Computed values

strained cells' stresses (r²SCAN) gives YAuTe2 (space group P3m1) (temperature: 900, bands: hse06, carriers: holes, doping: 19) a longitudinal modulus M passed to AMSET of 77 GPa.